Simulation summary

formula & space group & functional & remark & excess of the least direct gap over the band gap by DD-r2SCANH [eV] \\
\hline
zircon-type yttrium orthovanadate & - & DD-r2SCANH with spin-orbit coupling & - & 0.00 \\
triclinic NaPr$_3$Ge$_4$O$_{13}$ & P$\bar{1}$ & DD-r2SCANH & 4f levels left out & 0.00 \\
rhombohedral magnesium scandium aluminum oxide MgScAlO$_4$ & R3m & DD-r2SCANH & - & 0.00 \\
trigonal calcium magnesium nitride & P$\bar{3}$m1 & DD-r2SCANH & - & 0.00 \\
brownmillerite-type dicalcium aluminate & - & DD-r2SCANH & - & 0.00 \\
rhombohedral zinc indium tin oxide ZnIn$_2$SnO$_6$ & R3 & DD-r2SCANH with spin-orbit coupling & - & 0.03 \\
Cu2Al2TeS3 & C2 & DD-r2SCANH with spin-orbit coupling & - & 0.00 \\
tetragonal magnesium mercury zinc sulfide Mg$_2$HgZnS$_4$ & I$\bar{4}$2m & DD-r2SCANH with spin-orbit coupling & - & 0.00 \\
BiAl(BO3)2 & R-3 & DD-r2SCANH with spin-orbit coupling & - & 0.15 \\
tetragonal BaTiO3 & P4mm & DD-r2SCANH with spin-orbit coupling & - & 0.41 \\
monoclinic zirconium trisulfide & P2$_1$/m & DD-r2SCANH with spin-orbit coupling & - & 0.08 \\
orthorhombic In$_5$As$_3$Se$_3$ & Pmm2 & DD-r2SCANH with spin-orbit coupling & - & 0.00 \\
olivine-type NaYGeO$_4$ & - & DD-r2SCANH with spin-orbit coupling & - & 0.14 \\
tetragonal magnesium mercury sulfide MgHgS$_2$ & P$\bar{4}$m2 & DD-r2SCANH with spin-orbit coupling & - & 0.00 \\
orthorhombic silver zinc gallium selenide AgZnGaSe$_3$ & C222$_1$ & DD-r2SCANH with spin-orbit coupling & - & 0.00 \\
calcia & - & DD-r2SCANH & - & 0.43 \\